r2SCAN predicts that Y2CuS4 (yttrium copper sulfide) [P2_1/c] has a volume per atom of 19.8 Å³/atom. r2SCAN gives intermetallic BaIrAl2 [R3m] a resistivity–mean free path product along the worst axis of 82.2 ×10⁻¹⁶ Ω m².